## gas-phase ligand-exchange reaction ReF6 + Al(C2H5)3 → Re(C2H5)F5 + Al(C2H5)2F
PW6B95-D3(BJ)//ωB97X-D3(BJ) results
remark: not checked against measurements; strong spin-orbit coupling is left out
enthalpy barrier at 298 K with respect to the free reactants on the doublet potential energy surface: -5.0 kJ/mol

## wurtzite GaN with Gd on 33.3% of the cation sites, (0001) film at +2% biaxial strain, one quasi-random Ga32Gd16N48 cell, uniform polarization reversal through the layered hexagonal structure
HSE06 on r²SCAN+rVV10 geometries results
remark: 4f levels left out
theoretical band gap (at the transition state): 2.32 eV

## clean Ir(111), surface Ir atom (bonded to 9 Ir, and to C of the adsorbate; 0.1 Å above the adsorbate-free surface's top heavy atom; one of 3 alike) beside intact adsorbed Ir(acac)3, coverage 0.63 per nm²
r²SCAN on r²SCAN+rVV10 geometries results
ground-state QTAIM charge of Ir: 0.03 e
final-state Bader charge of Ir, including the core-hole charge: -0.13 e
peak-to-peak variation of the initial-state iridium 4f7/2 shift among like atoms: 0.09 eV

## the reaction Ru(C2H5)Cp(CO)2* + O* → Ru(C2H5)(CO)2* + cyclo[CH(O)CHCHCHCH]* on Ru(10-11)
harmonic transition-state theory on RPBE//rev-vdW-DF2 results
remark: the saddle is only one stage's, and another may be higher; the barrier may be far too high, as the path may not begin at the reactant's lowest pose; DFT didn't follow the whole path
log10 of the forward reaction rate per site in s⁻¹ at unit coverages and 200 °C: -3.2
log10 of the forward reaction rate per site in s⁻¹ at unit coverages and 300 °C: -0.4
log10 of the forward reaction rate per site in s⁻¹ at unit coverages and 400 °C: 1.6
log10 of the reverse rate constant in s⁻¹ at 300 °C, per site at unit coverages: -2.6

## m-HfO2, C_O–Mg_Hf complex, charge -1, spin 1/2, on the O site with 3 Hf at a mean 2.08 Å, about C1 symmetry, nucleus: O with 4 Hf at 2.15 to 2.22 Å, 2.65 Å from the atom with the most spin
PBEsol on HSE06 geometries results
remark: this charge is never the stable one; the sign means little, as η is near 1
¹⁷O nuclear quadrupole coupling e²Qq/h: 0.92 MHz

## surface-hydroxylated m-ZrO2(-111) (4.5 OH_br/nm²), C atom (in C12H10Co2O6; bonded to O, C and 2 Co) of reacted dicobalt hexacarbonyl tert-butylacetylene (rearranged), coverage 0.75 per nm²
r²SCAN ΔSCF on r²SCAN+rVV10 geometries results
remark: its lab check passed, but had no case like this; other products may be lower
C 1s core-level binding energy (CLBE, from the surface's pre-adsorption vacuum level, aligned to one measured peak): 291.17 eV

## diamond-cubic Ge, C_Ge–N_Ge complex, at the measured lattice, charge 0, C3v symmetry, local vibrational mode: the highest of 3, 2-fold degenerate
r2SCAN meta-GGA results
remark: the cell may be too small
harmonic vibrational frequency: 623 1/cm
harmonic vibrational frequency (64-site supercell, single k-point): 644 1/cm
harmonic frequency with ¹³C substituted for ¹²C at the defect C atom: 600 1/cm

## a-In-Ga-O (cation ratio In:Ga = 1:2), Ga atom (bonded to 6 O; to 5 O without the defect; 2.99 Å from the defect) at an O vacancy (charge 0; the missing O was bonded to 1 In and 2 Ga; nearest metals Ga at 1.6 Å, In at 1.7 Å, Ga at 1.9 Å, Ga at 3.0 Å and Ga at 3.4 Å)
r2SCAN meta-GGA results
remark: not checked against measurements; a learned potential made the glass; with the core hole its sign may differ
initial-state contribution to the Ga 1s binding energy shift from the average over Ga atoms in the defect-free film: -0.14 eV
Ga 1s binding energy shift in the initial-state approximation, relative to the same atom without the defect: -0.16 eV

## amorphous Ga-Zn oxide (Ga:Zn = 2:1), O atom (bonded to 2 Ga and 1 Zn; 2.53 Å from the defect) at interstitial H (charge +1; as a hydroxyl; nearest metals Ga at 2.3 Å, Ga at 2.4 Å, Ga at 2.6 Å, Zn at 2.6 Å and Zn at 3.0 Å)
r2SCAN meta-GGA results
remark: not checked against measurements; a learned potential made the glass; without the cell's charged background, about 0.2 eV higher per unit of positive charge; with the core hole its sign may differ
initial-state contribution to the O 1s binding energy shift from the average over O atoms in the defect-free film: 0.17 eV
O 1s binding energy shift in the initial-state approximation, relative to the same atom without the defect: 0.31 eV

## zinc-blende InP (F-43m), As on In's site, charge +1, spin 1/2, about Td symmetry
DD-PBE0 on HSE06 geometries results
sum of As atomic spin populations: 0.06 electrons
sum of In atomic spin populations: 0.11 electrons
sum of P atomic spin populations: 0.83 electrons

## α-Al2O3 (R-3c), Te on O's site, net spin 1 μB at charge +3 and 0 μB at charge +2, in a metastable form at charge +3
DD-r²SCAN results
remark: one charge is never the lowest (negative U); such barriers missed their lab check, and real ones can be far lower
height of the crossing point above the initial-state minimum in the configuration coordinate diagram, hole capture at q = +2: 0.79 eV
hole capture barrier from Marcus theory (initial charge state +2): 0.48 eV

## reaction Hhfac* → hfac* + H* on Al/Cu-terminated θ-CuAl2(101), Hhfac: hexafluoroacetylacetone (enol), hfac: hexafluoroacetylacetonate
rev-vdW-DF2 results
remark: not checked against measurements; the surface itself rearranges
reaction energy with each species adsorbed separately: -0.60 eV